Computed values

formula, symmetry, system, measured, method, remark, result
Mn4GeC2As, P-6m2, -, -, PBEsol+DMFT, -, calculated band gap Eg 0.00 eV
Ge3La4Se3Y2, P-1, -, -, DFT-HSE06, -, calculated band gap Eg 0.00 eV
FeRu3, Pmm2, -, -, MS-PBEl, -, mean density of states in a window of roughly ±0.2 eV centred on EF 0.897 states/eV per atom; mean Fermi speed 4.326 10⁵ m/s
Ge2K2Se5, P21/c, -, -, DFT-HSE06, doubtful, hole eff. mass (directional harmonic avg.) 2.607 m₀
cupric molybdate (CuMoO4), C2/c, -, -, DFT-HSE06, -, maximum local spin moment 0.741 Bohr magnetons
S2Se4TiZr2, P3m1, (0001) plane strained biaxially by -1%, -, DFT (LDA), -, mean density of states in a window of roughly ±0.2 eV centred on EF 0.188 states/eV per atom
CaH6LuNa, P-6, -, -, PBEsol+D3(BJ), doubtful, electron band mass 1.04 m₀
As4B3Ga3Sb2, P3m1, (0001) plane strained biaxially by -2.4%, -, PET-MAD-S 1.6 (machine-learned potential), -, atomic volume 18.9 A^3/atom
IrMg3O6, R-3, -, -, DFT-r2SCAN, -, atomic volume 10.8 A^3/atom
Kr, P63/mmc, -, "Kr (solid, Fm-3m): electron mass 0.5 m_e (from Wannier series of methyl iodide impurity, impurity absorption spectra)", optB86b-vdW, -, electron band mass 0.53 m₀
Ag5Zr, P4/mmm, -, -, MACE-MPA-0 (machine-learned potential), -, atomic volume 18.8 A^3/atom
Ag3Ba2MgSn4, P-4m2, -, -, WC, -, mean density of states in a window of roughly ±0.2 eV centred on EF 0.445 states/eV per atom